r²SCAN predicts that orthorhombic perovskite CrLaO3 has a density ρ of 6.76 g/cm³, a decomposition energy (negative if stable) of -128 meV atom⁻¹ and an atomization energy per atom of 6.37 eV atom⁻¹. Measurements on it find a density of 6.74 g/cm³ (perovskite).

r²SCAN predicts that DyBO$_{3}$ (R$\bar{3}$c, #167) has a density ρ of 6.20 g/cm³ and a decomposition energy (negative if stable) of 44 meV atom⁻¹. Experimentally, DyBO3 (L-DyBO3 (vaterite-type, L-YBO3 structure)) has a density of 6.68 g/cm³.

r2SCAN+rVV10 gives MgB2Se4 (I-4) a density ρ of 4.42 g/cm³, a decomposition energy (negative if stable) of 59 meV atom⁻¹ and an atomization energy per atom of 4.11 eV atom⁻¹.

r²SCAN gives MgTiTaN$_{3}$ (P6$_{3}$mc, #186) a density ρ of 8.18 g/cm³, a decomposition energy (negative if stable) of 11 meV atom⁻¹, an atomization energy per atom of 6.33 eV atom⁻¹ and a N(E$_{F}$) of 0.05 per eV per atom.

r²SCAN gives YPaO$_{4}$ (I4$_{1}$/amd, #141) a density ρ of 8.26 g/cm³, a decomposition energy (negative if stable) of -156 meV atom⁻¹ and an atomization energy per atom of 7.66 eV atom⁻¹.

r²SCAN predicts that Ra$_{2}$SiO$_{4}$ (Pnma, #62) has a density ρ of 7.52 g/cm³, a decomposition energy (negative if stable) of -86 meV atom⁻¹ and an atomization energy per atom of 5.87 eV atom⁻¹.

rev-vdW-DF2 gives LaTbSbS (R3m, #160) a density ρ of 6.89 g/cm³, a decomposition energy (negative if stable) of 55 meV atom⁻¹ and a N(E$_{F}$) of 0.46 per eV per atom.

r²SCAN gives TaMoN (P4/nmm) a density ρ of 13.02 g/cm³, a decomposition energy (negative if stable) of 20 meV atom⁻¹ and a N(E$_{F}$) of 0.24 per eV per atom.

r²SCAN predicts that Ba6HfO8 (Fm-3m) has a density ρ of 6.03 g/cm³, a decomposition energy (negative if stable) of 67 meV atom⁻¹ and an atomization energy per atom of 5.76 eV atom⁻¹.

rev-vdW-DF2 gives Sr$_{2}$Te$_{5}$Cl$_{2}$ (P2$_{1}$/c, #14) a density ρ of 5.28 g/cm³, a decomposition energy (negative if stable) of 121 meV atom⁻¹ and a N(E$_{F}$) of 0.30 per eV per atom.

r²SCAN predicts that W$_{4}$Re$_{3}$CN$_{2}$ (P$\bar{6}$m2, #187) has a density ρ of 18.19 g/cm³, a decomposition energy (negative if stable) of 40 meV atom⁻¹, an atomization energy per atom of 7.37 eV atom⁻¹ and a N(E$_{F}$) of 0.37 per eV per atom.

r²SCAN gives NiZn$_{2}$ (Cmcm, #63) a density ρ of 8.58 g/cm³ and a N(E$_{F}$) of 0.33 per eV per atom.

r²SCAN predicts that PtIrTeSe$_{3}$ (Pm, #6) has a density ρ of 9.12 g/cm³ and an atomization energy per atom of 4.16 eV atom⁻¹.

r²SCAN gives SrTa$_{4}$O$_{8}$ (Cm, #8) a density ρ of 9.59 g/cm³, a decomposition energy (negative if stable) of 17 meV atom⁻¹, an atomization energy per atom of 7.27 eV atom⁻¹ and a N(E$_{F}$) of 0.12 per eV per atom.

r²SCAN gives Ga$_{19}$Sb$_{15}$P$_{4}$ (R3, #146) a density ρ of 5.35 g/cm³, a decomposition energy (negative if stable) of 30 meV atom⁻¹ and an atomization energy per atom of 3.05 eV atom⁻¹.

r2SCAN+rVV10 gives TaAsSe (Immm, #71) a density ρ of 9.91 g/cm³, a decomposition energy (negative if stable) of 115 meV atom⁻¹, an atomization energy per atom of 5.34 eV atom⁻¹ and a N(E$_{F}$) of 0.39 per eV per atom.